First-principles data

AsBGaP (Pmm2) by PET-MAD-S 1.6 (machine-learned potential) (remark: without LO-TO splitting) → ω_max(Γ) 648 1/cm
Ni3Au2AgSb2 (Amm2) by PBEsol → DOS within ~0.2 eV of EF 0.510 states/eV per atom
RaCaScBiO6 (F-43m) by LAK (remark: doubtful) → orientationally averaged effective hole mass (harmonic average) 1.299 m_e
Mn8PdRu3 (P4/mmm) by PBEsol (remark: doubtful) → density ρ 9.459 g/cm^3, mean nearest-neighbor separation 2.465 Å, cell parameter a 2.925 Å, lattice constant c 17.43 Å, average Mn-site bond length (14 nearest neighbors) 2.690 Å
CoCrPt6 (P4mm), +1% (001) biaxial strain by HSEsol → DOS within ~0.4 eV of EF 0.617 states/eV per atom, maximum site-projected spin moment 3.450 μ_B
RuCo2Ni2Si10 (R3m) by MS-B86bl → DOS within ~0.4 eV of EF 0.268 states/eV per atom
Cr3GaHfSe8 (R3m), 120° magnetic order by LDA → maximum site-projected spin moment 2.531 μ_B, energy relative to the ferromagnetically initialized state 22.45 meV per Cr atom
CNTi3V (Amm2) by MACE-MPA-0 (machine-learned potential) → lowest ω_opt(Γ) (< 0 if imaginary) 88.02 1/cm
C10H8Br2Cl2N2Pd (P-1), at 1 gigapascals by r2SCAN+D3(BJ) (remark: without LO-TO splitting) → ω_max(Γ) 3227 1/cm
Co3MnPd (Imm2), -3.6% (010) biaxial strain by PBEsol (remark: doubtful) → first-shell Mn bond distance (max.) 2.505 Å, lattice strain Δd/d0 of the (010) planes 4.226 %
F2HgMn (C2/m) by r²SCAN (remark: doubtful: it includes the strain energy of another functional's geometry) → formation energy per atom -2.08 eV per atom
MnNi3Co (I4mm) by SevenNet-l3i5 (machine-learned potential) → formation energy per atom 0.05 eV per atom
FeZn6 (Fm-3m), +3% (111) biaxial strain, out-of-plane dimension fixed by r²SCAN → net magnetization 0.24 Bohr magnetons per atom
Sc3BiS2 (Immm) by r²SCAN → density ρ 5.401 g/cm^3, mean nearest-neighbor separation 2.642 Å, cell parameter a 3.850 Å, lattice parameter b 5.597 Å, lattice constant c 11.64 Å, average S-site bond length (6 nearest neighbors) 2.701 Å
NiAs-type VS (P63/mmc), at 7.5 GPa by vdW-DF3-opt1 → DOS within ~0.2 eV of EF 0.693 states/eV per atom, Fermi-surface average of vF 3.862 10⁵ m/s
manganese aluminum (Pm-3m) by r²SCAN (remark: doubtful: the cell is unstable against strain in DFT) → bulk elastic modulus 94 GPa